| Formula | Space group | Case | Theory | Remark | Result |
|---|---|---|---|---|---|
| magnesium cadmium tin oxide Mg₃CdSn₂O₈ | Pm | - | GGA-PBEsol | - | mean atomic volume 11.6 Å3/atom |
| gold indium chromium sulfide AuInCr₄S₈ | F4̄3m | neutral interstitial Cr, 28 atoms per supercell | r²SCAN | doubtful: the moment doesn't fit the electron count, so bands are partly filled on this k-mesh | calculated largest eigenvalue gap in the neighborhood of the Fermi level 0.204 eV; calculated energy of the lowest unoccupied state relative to the highest occupied state 0.000 eV |
| lithium ruthenium oxide LiRuO₃ | R3̄c | (112̄0) slab, d_slab = 7.6 Å | MACE-MPA-0 (machine-learned potential) | - | E_surf 1.00 J/m2 |
| MnN | I4/mmm | S substituting for N, 1 in 16 | sX-LDA | doubtful: the result may have an error that comes from the set-up or the analysis | M_tot per cell 0.433 μB |